DFT results

[r2SCAN+rVV10] substrate-free 1L 1T-PtSe2 containing an intralayer Se interstitial (remark: a further charge may be stable): charge state with the lowest formation energy at midgap E_F = 0.00 e
[rev-vdW-DF2] an adatom of N on the S face on free-standing monolayer MoSSe (Janus 2H): charge state with the lowest formation energy at midgap E_F = 0.00 e
[r2SCAN+rVV10] Si on Sn's site in free-standing monolayer 1T-SnSe2 (remark: a further charge may be stable): charge state with the lowest formation energy at midgap E_F = 0.00 e
[r2SCAN+rVV10] Cl on S's site beside a vacancy of S in the same plane in free-standing monolayer 2H-MoS2: charge state with the lowest formation energy at midgap E_F = 0.00 e